DFT results

Formula; Symmetry; Theory; Calculated electronic band gap from the ACBN0 pseudohybrid functional [eV]
cubic CuInAl4S8; F-43m; PBEsol with ACBN0's U's; 1.47
orthorhombic Ca3VN3; Cmcm; PBEsol with ACBN0's U's; 1.09